Calculated properties

Task: estimate the GFN1-xTB (tight binding) result for In2SbGa6Al3P12 [C2] (remark: doubtful: the cell and its end members may not have kept one structure).
Answer: mixing energy relative to InGa2AlP4 and SbGa2AlP4 in the Amm2 structure 2.964 meV atom⁻¹